Simulation summary

We ran LDA on MoTaSnSe6 (#156) and found that its calculated electronic band gap is 0.00 eV.